DFT results

| Formula | Case | Method | Remark | Result |
|---|---|---|---|---|
| an O dangling bond (backed by one Si) with added F near the interface of SiO2 on Si(001) (model 2) | 3.8 Å into the amorphous SiO2 from interface 2 | HISS | one site in one model; one charge is only metastable; a lower structure may be missing; the passivant doesn't stay bonded at the defect; the defect moves or rebonds away from this site; a nearby site is lower; a lower state of another sort isn't counted; its depth differs with its charge; the same calculation in HSE06 missed its lab check | E_t − E_v (0/-1), Si -1.16 eV |
| an O vacancy with added H near the interface of HfO2/SiO2 on Si(001) (model 2) | 1.0 Å into the amorphous SiO2 from interface 1, the upper (001) face of Si against SiO2 | DFT (r2SCAN) | one site in one model; the same calculation in HSE06 missed its lab check | E_t − E_v (+1/0), Si 0.16 eV |